Computed values

1. SrCoRhAs2 (space group I-4m2): r²SCAN (remark: metallic, and in good metals electrons carry most of the heat) bulk modulus divided by modulus of rigidity 2.12, longitudinal elastic wave velocity (vl) 4.18 km s⁻¹, transverse wave speed cT 2.25 km s⁻¹, average elastic wave velocity vm 2.51 km s⁻¹, characteristic Debye temperature Θ 278 K, minimum phonon thermal conductivity 0.67 W/mK
2. CaYAgAu (space group F-43m): r²SCAN imaginary part of the dielectric constant due to interband transitions at 0.5 eV 75, imaginary part of the dielectric constant due to interband transitions at 0.75 eV 21, imaginary part of the dielectric constant due to interband transitions at 1 eV 8.8, imaginary part of the dielectric constant due to interband transitions at 1.25 eV 4.7, imaginary part of the dielectric constant due to interband transitions at 1.5 eV 3.9, imaginary part of the dielectric constant due to interband transitions at 2 eV 3.6
3. La14MgAl (space group P4/mmm): r²SCAN Vzz(Mg) 0.16 ×10²¹ V/m², (Vxx − Vyy)/Vzz at the Mg site 0.00, abs(CQ) for Mg 0.764 MHz, highest NQR transition frequency for Mg 0.229 MHz, Vzz(Al) 0.24 ×10²¹ V/m², (Vxx − Vyy)/Vzz at the Al site 0.00
4. Hf2Co2Si (space group Cmmm): r²SCAN Hf-5d N(EF) per eV per Hf atom 0.70, Co-3d N(EF) per eV per Co atom 0.58, Si-3p N(EF) per eV per Si atom 0.37
5. La3GeS2 (space group P-3m1): r²SCAN+rVV10 abs. cross section per particle volume (small sphere in water, 400–700 nm) 18 μm²/μm³, abs. cross section per particle volume (small sphere in water, 700–1350 nm) 12 μm²/μm³
6. ordered V3Sn0.5Ge0.5 (space group Amm2): r²SCAN calculated E_gap 0.0 eV
7. CaPd2Al2 (space group I4/mmm): r²SCAN Pd–Al nearest-neighbor distance 2.47 Å, Ca–Pd nearest-neighbor distance 3.25 Å
8. FrHg3F7 (space group C2/m): r²SCAN average net Bader charge per Fr atom 0.96 e, average net Bader charge per Hg atom 1.32 e, average net Bader charge per F atom -0.70 e
9. TiCuZnGa (space group Pmmm): r²SCAN formation energy from the elements -0.3 eV/atom
10. LaPd2GeP (space group I4mm): r²SCAN mean atomic volume 19 Å³/atom
11. Rb2H2Te (space group C2/c): r²SCAN+rVV10 energy above the ground-state hull 0.0 meV atom⁻¹, E_coh per atom 2.50 eV/atom, volumetric mass density 3.31 g cm⁻³, heat of formation with spin-orbit effects included -0.733 eV/atom
12. Ce2O(CN2)2 (space group C2/c): r²SCAN effective electron mass at 6° to the ab-plane normal 11 m0, electron effective mass along [010] 39 m0
13. AgInTeS4 (space group Imma): r²SCAN centroid of the occupied Te 5s PDOS (E_VBM = 0) -11.07 eV, Te 5p PDOS per atom integrated over occupied states 3.0, S 3p PDOS per atom integrated over occupied states 4.7, centroid of the occupied S 3p PDOS (E_VBM = 0) -2.70 eV
14. Fe5GeB2 (space group I4/mcm): r²SCAN Vzz(Ge) 3.11 ×10²¹ V/m², (Vxx − Vyy)/Vzz at the Ge site 0.00, abs(CQ) for Ge 14.8 MHz, highest NQR transition frequency for Ge 2.46 MHz, Vzz(B) 0.23 ×10²¹ V/m², (Vxx − Vyy)/Vzz at the B site 0.56
15. Na3Ce3ThS8 (space group R-3m): r²SCAN+rVV10 magnetic moment per atom 0.1 μB/atom
16. CaIrGaAl (space group C2/m): r²SCAN Ca-3d N(EF) per eV per Ca atom 0.32, Ir-5d N(EF) per eV per Ir atom 0.42, Ga-4s N(EF) per eV per Ga atom 0.048, Ga-4p N(EF) per eV per Ga atom 0.44, Al-3p N(EF) per eV per Al atom 0.43